Formula  Symmetry  Case  Functional  Remark  ΔEf [eV/atom]  observed
TaC  P-62m  -  MACE-MPA-0 (machine-learned potential)  -  -0.1  TaC (Fm-3m): formation enthalpy = -34.1 kcal/mol (298.15 K)
HfVO4  P-4m2  -  WC  doubtful: it includes the strain energy of another functional's geometry  -2.9  -
Mn2AlAs3  P-6m2  -  PET-OMat-S (machine-learned potential)  -  -0.1  -
TiSiC2  P3m1  P3m1 order with 25% unlike pairs  GGA-PBEsol  doubtful: it includes the strain energy of another functional's geometry  -0.1  -